When Li substituting for Ta in amorphous Ru₃₇Ta₃₇N₂₆ (averaged over sites) is calculated with RPBE on r²SCAN geometries (remark: not checked against measurements; a learned potential made the glass; other atoms move most in some hops; some hops end in hardly any well; only 2 sites gave a value; sites were chosen for an easy hop of the host's atom), the Em into a neighbouring V_Ta is 0.21 eV and the activation energy of the vacancy hop relative to that of Ta itself (difference in barriers minus vacancy binding) is -1.11 eV.